Calculated properties

When As$_2$Te$_2$S (space group R$\bar{3}$m, No. 166) is calculated with r2SCAN+rVV10, the bulk-to-shear modulus ratio is 1.59, the speed of sound (longitudinal) is 3.48 km/s, the transverse sound velocity is 2.03 km/s, the Debye sound velocity v$_D$ is 2.25 km/s, the Debye temperature θ$_D$ is 228 K and the amorphous limit of the lattice thermal conductivity is 0.48 W m⁻¹ K⁻¹.
We ran HSE06 on olivine-type NaEuGeO$_4$ and found that its computed band gap is 3.5 eV.